HSE06 predicts that Na$_2$BaTc$_2$O$_3$(PO$_4$)$_2$ (space group R32) has a theoretical direct gap E$_g$^dir of 3.06 eV and a mass density of 4.50 g/cm³. r²SCAN+rVV10 gives platinum tungsten selenide (PtWSe$_4$) (space group Cm) a theoretical direct gap E$_g$^dir of 0.55 eV.